Crystal & Symmetry & System & Functional & Result \\
\hline
ordered CdS$_{0.4}$Se$_{0.4}$Te$_{0.2}$ & #8 & - & SCAN+rVV10 & theoretical min. direct gap 0.642 eV \\
Cd$_3$S$_2$Te (010) & #43 & 12.8 Å slab & HISS+SOC & theoretical min. direct gap 2.405 eV \\
Ga2Al3P5 & R3m & (11-20) surface, 3.9 Å film & DFT (PBEsol) & theoretical min. direct gap 2.147 eV \\
ordered Cd$_{0.6}$Zn$_{0.4}$S$_{0.6}$Se$_{0.4}$ (100) & #44 & 8.1 Å slab & r2SCAN+rVV10 & theoretical min. direct gap 1.962 eV \\
GaZnAgTe$_3$ (010) & #8 & 8.7 Å slab & hybrid DFT (HSE06) & theoretical min. direct gap 2.187 eV \\
PdBa$_2$Se (11$\bar{2}$0) & #166 & 9.1 Å slab & hybrid DFT (HSE06) & theoretical min. direct gap 1.050 eV \\
Pt$_2$Sn$_3$S$_{10}$ & #12 & - & HISS & theoretical min. direct gap 2.541 eV \\
TlYSSe & #186 & - & HISS & theoretical min. direct gap 3.317 eV; hole effective mass m$_h$* harmonically averaged over directions 0.309 m₀ \\
ordered In$_{0.75}$Ga$_{0.25}$P$_{0.25}$As$_{0.75}$ (010) & #8 & 10.5 Å slab & HSEsol & theoretical min. direct gap 1.441 eV \\
Ge5Si & P21/m & (001) surface, 9.7 Å film, hydrogen-capped & DFT (r2SCAN) & theoretical min. direct gap 0.952 eV \\
HgZnS2 & - & (110) film, about 8 Å thick (on the ordered crystal's own axes), with Se for the outermost S & N12-SX & theoretical min. direct gap 2.424 eV \\
ordered Sc$_{0.6}$Ga$_{0.2}$Al$_{0.2}$N (010) & #44 & 4.4 Å slab & r2SCAN+D3(BJ)-ATM & theoretical min. direct gap 1.570 eV \\